r2SCAN+rVV10//rev-vdW-DF2 gives the elementary step SiH₃SiH₂SiH₂* → SiH₃SiH₂* + SiH₂* on NiSi(111) with mixed Ni/Si termination (remark: the same calculation in rev-vdW-DF2 missed its lab check; the surface itself rearranges) an activation energy (Ea) relative to the adsorbed reactant state of 0.33 eV. r2SCAN+rVV10//rev-vdW-DF2 gives the bond scission of adsorbed RuO₂ that gives RuO* and O* on ruthenium (101̄5) (remark: the same calculation in rev-vdW-DF2 missed its lab check) an activation energy (Ea) relative to the adsorbed reactant state of 0.37 eV and an Ea,app (from the gas-phase reactant) of -6.71 eV. rev-vdW-DF2 gives the bond scission of adsorbed CH₃CH₂I that gives CH₂CH₂I* and H* on rhodium (111) (remark: this method missed its lab check; a reactant or product has no intact minimum; further bonds break past the saddle) an activation energy (Ea) relative to the adsorbed reactant state of 0.19 eV and an Ea,app (from the gas-phase reactant) of -1.15 eV. optB88-vdW//rev-vdW-DF2 predicts that the reaction SiHI2* → SiI2* + H* on Co/Si-terminated CoSi(100) (remark: the same calculation in rev-vdW-DF2 missed its lab check) has an activation energy (Ea) relative to the adsorbed reactant state of 0.03 eV. rev-vdW-DF2 gives the bond scission of adsorbed AlF₃ that gives AlF₂* and F* on molybdenum (321) (remark: this method missed its lab check) an activation energy (Ea) relative to the adsorbed reactant state of 0.33 eV and an Ea,app (from the gas-phase reactant) of -2.32 eV. r2SCAN+rVV10//rev-vdW-DF2 gives the reaction Ir(MeCp)(cod)* → Ir(cod)* + (MeCp)* on Ir(111) precovered with 0.6 (MeCp) per nm² (1.61 nm² cell, cod: 1,5-cyclooctadiene) (remark: the same calculation in rev-vdW-DF2 missed its lab check on clean surfaces' barriers; the saddle is mainly another motion than the bond's breaking) an activation energy (Ea) relative to the adsorbed reactant state of 1.05 eV. rev-vdW-DF2 predicts that surface decomposition of SiHF₃* to SiF₃* + H* on the Si termination of CoSi₂(111) (remark: this method missed its lab check; DFT didn't follow the whole path) has an activation energy (Ea) relative to the adsorbed reactant state of 0.53 eV and an Ea,app (from the gas-phase reactant) of 0.32 eV. rev-vdW-DF2 gives CH₃NCH* dissociation into CH₃N* + CH* on the silicon-terminated (210) surface of TiSi (b < c < a setting) (remark: this method missed its lab check) an activation energy (Ea) relative to the adsorbed reactant state of 0.83 eV. optB88-vdW//rev-vdW-DF2 predicts that the reaction Al(CH3CH(CH2)CH3)3* → Al(CH3CH(CH2)CH3)2* + CH3CH(CH2)CH3* on Al-terminated RuAl(100) (remark: the same calculation in rev-vdW-DF2 missed its lab check) has an activation energy (Ea) relative to the adsorbed reactant state of 0.49 eV and an Ea,app (from the gas-phase reactant) of -1.16 eV. rev-vdW-DF2 predicts that the surface reaction CH₃CH(CH₂)CH₃_ads → CH₃C(CH₂)CH₃_ads + H_ads on CoAl(110), Al/Co termination (remark: this method missed its lab check) has an activation energy (Ea) relative to the adsorbed reactant state of 0.17 eV. r2SCAN+rVV10//rev-vdW-DF2 gives the surface reaction CH₃OH_ads → CH₃O_ads + H_ads on TiN(100), N/Ti termination (remark: the same calculation in rev-vdW-DF2 missed its lab check) an activation energy (Ea) relative to the adsorbed reactant state of 0.36 eV and an Ea,app (from the gas-phase reactant) of -0.48 eV. RPBE//rev-vdW-DF2 gives surface decomposition of SiF₃CH₃* to SiF₂CH₃* + F* on the Si termination of TaSi₂(101̄2) an activation energy (Ea) relative to the adsorbed reactant state of 1.12 eV and an Ea,app (from the gas-phase reactant) of 1.20 eV. rev-vdW-DF2 predicts that the reaction SiIOH* → OH* + SiI* on Ru/Si-terminated CsCl-type RuSi(110) (remark: this method missed its lab check; the saddle has no imaginary mode on a rigid slab) has an activation energy (Ea) relative to the adsorbed reactant state of 0.95 eV. rev-vdW-DF2 predicts that the reaction CH₃CH₂CH₂C(a) → CH₃CH₂CHC(a) + H(a) on Al-terminated γ-TiAl(110) (remark: this method missed its lab check) has an activation energy (Ea) relative to the adsorbed reactant state of 0.87 eV. r2SCAN+rVV10//rev-vdW-DF2 predicts that the elementary step Ir(PF₃)₂* → Ir(PF₃)* + PF₃* on IrAl(110) with mixed Al/Ir termination (remark: the same calculation in rev-vdW-DF2 missed its lab check; an earlier saddle may be higher) has an activation energy (Ea) relative to the adsorbed reactant state of 1.28 eV. rev-vdW-DF2 gives COOH(ads) → CO(ads) + OH(ads) on Ni(111) (remark: this method missed its lab check) an activation energy (Ea) relative to the adsorbed reactant state of 0.46 eV.